Computed values

With r2SCAN-D4//ωB97X-D3(BJ), we obtain for the gas-phase dissociative ionization e⁻ + TaCl(NMe2) → Ta(NMe2)⁺ + Cl + 2 e⁻ (remark: not checked against measurements; a ground state's spin is unsure) a thermochemical threshold energy at 0 K of 11.55 eV.
Calculations on the gas-phase dissociative electron attachment e⁻ + Ta(NEtMe) → Ta + NEtMe⁻ with B2GP-PLYP-D3(BJ)//ωB97X-D3(BJ) (remark: not checked against measurements; spin-contaminated; an atom's spin-orbit lowering may be too small) yield a thermochemical threshold energy at 0 K of 3.01 eV.
With B2GP-PLYP-D3(BJ)//ωB97X-D3(BJ), we obtain for the gas-phase dissociative electron attachment e⁻ + FeF2(CO) → FeF(CO)⁻ + F (remark: not checked against measurements) a thermochemical threshold energy at 0 K of 3.84 eV.
With B2GP-PLYP-D3(BJ)//ωB97X-D3(BJ), we obtain for the gas-phase DEA channel Mo(CO)(PH3) + e⁻ → Mo(PH3)⁻ + CO (remark: not checked against measurements; a ground state's spin is unsure; the neutral has a lower form) a thermochemical threshold energy at 0 K of 1.43 eV.
Calculations on the gas-phase ion-pair formation e⁻ + MeSH → SMe⁺ + H⁻ + e⁻ (parent molecule: methanethiol) with B2GP-PLYP-D3(BJ)//ωB97X-D3(BJ) (remark: not checked against measurements) yield a thermochemical threshold energy at 0 K of 12.17 eV.
With B2GP-PLYP-D3(BJ)//ωB97X-D3(BJ), we obtain for the gas-phase dissociative ionization e⁻ + Mo(iPr)Cl5 → MoCl5 + iPr⁺ + 2 e⁻ (remark: not checked against measurements) a thermochemical threshold energy at 0 K of 8.02 eV.
Calculations on dissociative electron attachment to gas-phase RuFCl2 yielding Cl⁻ and RuFCl with r2SCAN-D4//ωB97X-D3(BJ) (remark: not checked against measurements) yield a thermochemical threshold energy at 0 K of -0.77 eV.
With PBE0-D3(BJ)//ωB97X-D3(BJ), we obtain for the gas-phase ion-pair formation e⁻ + Ir(Me-amd)(C2H4)2 → Ir(Me-amd)(C2H4)⁻ + C2H4⁺ + e⁻ (Me-amd: N,N'-dimethylacetamidinato) (remark: not checked against measurements) a thermochemical threshold energy at 0 K of 11.52 eV.